Simulation summary

With GGA-PBEsol, we obtain for As1 Bi1 Cd1 [P3m1] a density of states within about 0.4 eV of the Fermi energy of 0.421 states/eV per atom and a highest Γ-point phonon frequency of the simulation cell of 153.8 cm⁻¹.
With optB86b-vdW, we obtain for Co4 Ni2 Pt3 [C2/m] a density of states within about 0.4 eV of the Fermi energy of 1.101 states/eV per atom, a spin polarization near the Fermi level of -60.14 % and a maximum local spin moment of 1.804 μB.
With optB88-vdW, we obtain for Zr2SeS [Imma] a density of states within about 0.4 eV of the Fermi energy of 0.639 states/eV per atom.
Calculations on HfZr3Nb4N4 [I4mm] with r2SCAN meta-GGA yield a density of states within about 0.4 eV of the Fermi energy of 0.464 states/eV per atom.
Calculations on B6 Ni5 Pd1 [Cm] with HSE06 hybrid DFT yield a density of states within about 0.4 eV of the Fermi energy of 0.149 states/eV per atom.
With r2SCAN meta-GGA, we obtain for Nb4 Pt1 [C2/m] a density of states within about 0.4 eV of the Fermi energy of 0.816 states/eV per atom.
Calculations on CoPdNi4 [P2/m] with HSE06 hybrid DFT (remark: doubtful: it relaxed to a cell whose proportions differ from the given one's by over 8%) yield a density of states within about 0.4 eV of the Fermi energy of 0.364 states/eV per atom, a spin polarization near the Fermi level of -44.49 % and a maximum local spin moment of 2.384 μB.
With HSE06 hybrid DFT, we obtain for Pd1 Si1 Zr1 [P-6m2] a density of states within about 0.4 eV of the Fermi energy of 0.353 states/eV per atom, a G_VRH of 74.21 GPa, a VRH Young's modulus of 193.6 GPa, an elastic stiffness constant C11 of 301.7 GPa, an elastic stiffness constant C12 of 127.0 GPa and an elastic stiffness constant C13 of 127.5 GPa.